- (101) surface of α-cristobalite SiO2 with 4.9 fluorine atoms per square nanometer, etch step (*O)2SiF2 + HCl(g) → (*O)SiClF2 + *OH (HCl breaking the Si-O back bond; once the site has reacted with 1 HF), 1.63 nm² surface cell: transition-state theory on RPBE//r²SCAN+rVV10 (remark: r2SCAN+rVV10 missed its lab check on barriers) log10 of the rate of crossing the barrier in s⁻¹ (from the gas at 1 Torr, per free site, 25 °C) -25.4, log10 of the rate of crossing the barrier in s⁻¹ (from the gas at 1 Torr, per free site, 250 °C) -13.5, log10 of the rate of crossing the barrier in s⁻¹ (from the gas at 1 Torr, per free site, 600 °C) -7.1
- low-density amorphous InGaZnO4 (4.75 g/cm³), O atom (of a hydroxyl; neighbours Ga at 1.96 Å (which has 3 O), Ga at 2.17 Å (5 O), In at 2.22 Å (5 O); H at 1.002 Å; 1.0 Å from the defect) at an O vacancy holding two H (charge +2; as one H on metal and a hydroxyl; the missing O was bonded to 1 Ga and 2 Zn; nearest metals Ga at 1.8 Å, Zn at 2.5 Å, Zn at 2.8 Å, In at 3.1 Å and Ga at 3.7 Å): DFT-r2SCAN (remark: not checked against measurements; a learned potential made the glass; without the cell's charged background, about 0.2 eV higher per unit of positive charge; with the core hole its sign may differ) initial-state O 1s binding-energy shift (relative to its element's mean in the defect-free film) 1.61 eV, initial-state O 1s binding-energy shift (relative to the same atom without the defect) 1.47 eV